Within optB86b-vdW, an antiparallel bilayer of MoSi2N4 in AbBcBbA BaAcAaB stacking (stacking sequence read from the bottom up, capital letters denote anions) (remark: not checked against measurements) is found to have a VBM relative to the vacuum level above of -5.489 eV and a conduction-band minimum (CBM) measured from the upper-surface vacuum level of -3.790 eV. a bilayer of α-In2Se3 (fourfold side up) on α-In2Se3 (fourfold side down) in AbBcA BaCcB stacking (at +4% biaxial strain, sites lettered from the bottom, anions in capitals) was studied in rev-vdW-DF2 with spin-orbit coupling (remark: not checked against measurements; rough, as the gap is nearly or fully closed), where its vacuum-aligned VBM (upper-side vacuum as zero, at 0.48 of the Γ-to-K path) equals -5.213 eV, its VBM weight on layer 1 from the bottom equals 51 %, its VBM weight on layer 2 from the bottom equals 49 %, its E_CBM at Γ w.r.t. the vacuum above the top surface equals -5.171 eV, its CBM weight on layer 1 from the bottom equals 51 % and its CBM weight on layer 2 from the bottom equals 49 %. Within HSE06 on r²SCAN+rVV10 geometries, a 4-layer stack of BN in Ab Ba Ac Ca stacking (stacking sequence read from the bottom up, capital letters denote anions) (remark: not checked against measurements) is found to have a vacuum-aligned VBM (upper-side vacuum as zero, at 0.95 of the Γ-to-K path) of -6.508 eV, a VBM weight on layer 1 from the bottom of 61 %, a VBM weight on layer 2 from the bottom of 38 %, a VBM weight on layer 3 from the bottom of 1 %, a VBM weight on layer 4 from the bottom of 0.00 % and a vacuum-aligned CBM at M (top-side vacuum reference) of -0.969 eV. 1L-GeS in the SnS-type phase (ε_xx = ε_yy = +2%, geometry optimized from a polar structure) was studied in r²SCAN+rVV10 (remark: not checked against measurements), where its Γ-point valence band edge referenced to the upper vacuum level equals -5.382 eV and its conduction-band minimum (CBM) located 0.77 of the way from Γ to Y, measured from the upper-surface vacuum level equals -3.291 eV.